reactant complex of the gas-phase abstraction Al(CH3CH(CH3)O)(CH3)2 + Cl → Al(CH3CH(CH2)O)(CH3)2 + HCl, doublet / ωB97M-V//ωB97X-D3(BJ) (remark: not checked against measurements) / relative enthalpy at 298 K (vs. separated reactants): -188.3 kJ mol⁻¹
amorphous indium gallium zinc oxide with an atomic ratio of In:Ga:Zn = 1:1:2, Ga atom (neighbours O at 1.83, 1.83, 1.86 and 1.88 Å; nearest metal In at 3.18 Å; 7.27 Å from the defect) at an O vacancy (charge +1; the missing O was bonded to 2 Ga and 1 Zn; nearest metals Ga at 1.9 Å, Zn at 2.3 Å, Ga at 2.4 Å, Zn at 3.1 Å and Ga at 3.5 Å) / HSE06 on r2SCAN geometries (remark: not checked against measurements; a learned potential made the glass; this method's Ga and In couplings were 30 to 70% too small in two measured radicals; the isotropic part lacks core polarization; this form is never the stable one in HSE06) / ⁶⁹Ga isotropic hyperfine coupling constant: 113 MHz / gallium-69 principal hyperfine value of least magnitude: 107 MHz / intermediate-magnitude ⁶⁹Ga A-tensor principal component: 108 MHz / ⁶⁹Ga hyperfine coupling Azz (largest-magnitude principal value): 124 MHz
aluminum vacancy near the Al₂O₃/Al₀.₂₅Ga₀.₇₅N(0001) interface, 6.0 Å into the Al0.25Ga0.75N from interface 1, the Ga face, (0001), of Al0.25Ga0.75N against Al2O3, at a site bonded to 4 N / HISS (remark: one site in one model; a metastable level in HSE06; the defect moves or rebonds away from this site; the same calculation in HSE06 missed its lab check) / Fermi level position above the Al₀.₂₅Ga₀.₇₅N VBM where the stable charge state changes between +3 and +2: 1.45 eV
bare rutile GeO2(110), ordered monolayer of the alcohol C10H5F17O (R-OH → RO* + H*, R = 1H,1H,2H,2H-perfluorodecyl, H* on a surface anion) / BEEF-vdW on rev-vdW-DF2 geometries (remark: this kind of calculation missed its lab check; sensitive to the slab's thickness; at one density or more, protons moved, so the layer isn't quite the equation's product) / surface coverage that minimizes the energy per molecule (out of 2.24, 2.8 and 3.74): 2.80 molecules/nm²
wurtzite ZnO [P63mc], Cu on Zn's site next to a vacancy of Zn, net spin 3 μB at charge 0 and 2 μB at charge -1 / DFT-r2SCAN (remark: this method missed its lab check) / (0/1-) acceptor level above the valence band: 0.23 eV / (0/1-) acceptor level below the conduction band: 1.03 eV
hydrogen interstitial defect in amorphous In-Sn-Zn oxide of metal composition In:Sn:Zn = 1:1:1, mean over O sites bonded to 2 Sn + 2 Zn / DFT-r2SCAN (remark: a learned potential made the glass; not checked against measurements) / energy relative to the average O site, charge +1: 0.22 eV
elementary step RuO(chd)(ads) → Ru(chd)(ads) + O(ads) on Ru(101̄1), chd: 1,3-cyclohexadiene / harmonic transition-state theory on optB88-vdW//rev-vdW-DF2 (remark: the same calculation in rev-vdW-DF2 missed its lab check on barriers; an adsorbate's ring lies on the surface, and has nearly left its metal) / log10 of the reverse rate coefficient in s⁻¹ per surface site at 300 °C, for unit coverages of the reacting species: 7.4
a-Ga-Zn-O (cation ratio Ga:Zn = 1:5), Zn atom (bonded to 3 O at 1.92 to 1.93 Å), defect-free, quenched sample 5 / HSE06 on r2SCAN geometries (remark: such values missed their lab check; a learned potential made the glass) / electric quadrupole interaction constant C_Q(⁶⁷Zn): 46.3 MHz
O vacancy whose neighbors include 2 N in place of 2 O, near the interface of a-Al₂O₃ on a-InGaZnO₄, 2.0 Å into the amorphous Al2O3 from interface 1 / DFT-HSE06 (remark: one site in one model; includes a wider rearrangement of the stack; this method missed its lab check) / +3/+1 CTL referenced to the VBM of amorphous InGaZnO₄: 1.69 eV
bare NiAl(110) surface, ordered monolayer of the carboxylic acid C12H24O3 (R-COOH → RCOO* + ½ H2, R = 11-hydroxyundecyl) / r2SCAN+rVV10 on rev-vdW-DF2 geometries (remark: this kind of calculation missed its lab check) / surface density that minimises the energy per molecule, of the two values 3.46 and 4.33: 4.33 molecules/nm²
adsorbed AlI₃ on the Al-terminated γ-phase TiAl(110) slab with a preadsorbed F coverage of 17.5 nm⁻², 1.37 nm² cell / rev-vdW-DF2 (remark: this method missed its lab check on clean surfaces; the surface itself rearranges; the layer rearranges into a higher form than its reference, and a lower one may exist; it may split as it lands; the layer has a lower arrangement that the search missed; the search may have missed a lower arrangement of the layer; may include a further rebuilding of the surface) / binding energy to the surface (negative if bound): -1.12 eV
monoclinic ZrO2 [P21/c], Ga on Zr's site next to Nb on Zr's site, charge -1, spin 1/2, about C1 symmetry / r2SCAN on HSE06 geometries / N↑ − N↓ summed over all Ga atoms: 0.01 electrons / N↑ − N↓ summed over all Nb atoms: 0.73 electrons / N↑ − N↓ summed over all O atoms: 0.19 electrons / N↑ − N↓ summed over all Zr atoms: 0.08 electrons
vapor-phase ligand metathesis of BBr(CH₂CH₃)₂ with Zn(C₂H₅)₂ giving B(CH₂CH₃)₃ and Zn(C₂H₅)Br / CCSD(T)//ωB97X-D3(BJ) (remark: not checked against measurements) / 298 K reaction enthalpy: -88.7 kJ mol⁻¹
(0001)-oriented wurtzite Zn₀.₆₇Mg₀.₃₃O between shorted (111)-oriented gold electrodes, 8 cation planes thick, ordered alloy with zigzag chains of the rarer cation, fcc Au strained to fit the film, abrupt single-domain model / r2SCAN+rVV10 (remark: the same calculation in HSE06 missed its lab check; an electrode reconstructed) / conduction-band offset from the electrode Fermi level (P away from the interface): 1.16 eV / n-type Schottky barrier with polarisation pointing towards the interface: 0.53 eV / hole SBH at the interface on the tail side of the polarization vector: 1.00 eV / depth of the valence-band maximum below the electrode Fermi level (P toward the interface): 1.63 eV
the reaction N2H4* → 2 NH2* on Mo(110) precovered with 1.1 PhMe per nm², 1.75 nm² cell / optB88-vdW//rev-vdW-DF2 (remark: not checked against measurements) / reaction energy with each species adsorbed separately: -2.75 eV
wurtzite aluminum nitride [#186], silicon–titanium complex (Si_{Al}–Ti_{Al}), charge 0, spin 1, about C1 symmetry, nucleus: Ti with 4 N at 2.06 to 2.18 Å, part of the defect and with the most spin / PBEsol on HSE06 geometries (remark: not checked against measurements) / CQ(⁴⁷Ti): -10.6 MHz
alpha-aluminum oxide [#167], magnesium–yttrium complex (Mg_{Al}–Y_{Al}), charge +2, spin 3/2, about C1 symmetry, nucleus: O with 3 Al at 1.90 to 1.95 Å, 1 O at 2.18 Å and 1 Mg at 2.41 Å, 2.79 Å from the atom with the most spin / DFT-HSE06 / atomic p spin population ρp (PAW sphere): 0.529 electrons
antipolar orthorhombic (Pbca) Hf0.5Zr0.5O2 with Sr on 3.12% of the cation sites, compensating vacancies on 1.56% of the O sites and uncompensated vacancies on 1.56% of the O sites, stress-free, one quasi-random Zr16Hf15SrO62 cell / r2SCAN+rVV10 (remark: not checked against measurements) / shortest axis of the pseudocubic unit cell: 5.019 Å / bpc (apc ≤ bpc ≤ cpc): 5.092 Å / longest pseudocubic lattice constant: 5.254 Å
HZO [#7], tungsten–yttrium complex (W_{Hf}–Y_{Zr}), an ordered alloy, in its lowest form at each charge / DFT-r2SCAN (remark: not checked against measurements) / relaxation volume for q = +1, EF at the VBM: 2.7 Å³ / relaxation volume for q = +1, EF at the CBM: 4.8 Å³ / slope of defect formation energy vs. (001) biaxial tensile strain, charge state +1, Fermi level at VBM: -60 meV/% / formation energy strain slope, uniaxial tension ∥ [100], q = +1, EF − E_VBM = 0: -49 meV/%
hexagonal molybdenum ditelluride, cerium incorporated on the molybdenum sublattice (Ce_{Mo}) / DD-RSH-CAM (remark: not checked against measurements) / zero-phonon line for hole capture in charge state -2: 0.59 eV / relaxation energy E_rel (hole capture, initial charge -2): 0.08 eV / luminescence band maximum for radiative capture of a hole by the defect with charge -2: 0.50 eV / full width at half maximum of the emission band at 300 K for hole capture at charge -2: 0.15 eV
hexagonal palladium silicide [#189], cobalt incorporated on the palladium sublattice (Co_{Pd}), the lowest of the inequivalent sites, rich limits set by the pure elements or spontaneous vacancies, ignoring other compounds / optB86b-vdW on r2SCAN geometries (remark: not checked against measurements) / Co impurity formation energy in the Pd-rich limit, referenced to bulk Co: 0.68 eV / Co impurity formation energy in the Si-rich limit, referenced to bulk Co: -0.34 eV
the gas-phase abstraction Al(CH3CH(CH3)O)(CH3)2 + Cl → Al(CH3C(CH3)O)(CH3)2 + HCl / ωB97M-V//ωB97X-D3(BJ) / 298 K reaction enthalpy: -45.6 kJ mol⁻¹ / ΔrG(100 °C, 1 bar): -56.0 kJ mol⁻¹ / ΔrG(200 °C, 1 bar): -59.1 kJ mol⁻¹ / ΔrG(300 °C, 1 bar): -62.2 kJ mol⁻¹ / ΔrG(400 °C, 1 bar): -65.4 kJ mol⁻¹
tetragonal dititanium nitride [#136], V_Ti–B complex, B next to 1 N, including the vacancy's formation, B taken from α-rhombohedral B, removed Ti referred to the pure element / PBEsol on rescaled r2SCAN geometries (remark: not checked against measurements) / dissolution energy neglecting zero-point vibrations: 4.21 eV
Langmuir–Hinshelwood step HI* + O* → OH* + I* on Si/Ti-terminated Ti₅Si₃(0001) / RPBE//rev-vdW-DF2 (remark: the program warned about an electronic state; an adsorbed atom has sunk below the surface; the barrier may be far too high, as the path may not begin at the reactant's lowest pose) / activation barrier with respect to the separately adsorbed reactants: 0.29 eV